Formula, Space group, Case, Functional, Surface energy γ [J/m²]
C40 TaGe₂, -, "(0001) surface, 9.0 Å thin film", DFT (PBEsol), 2.03
Al₃B₂As₅, R3m, "(11-20) surface, 7.5 Å thin film", HSE06 hybrid DFT, 0.60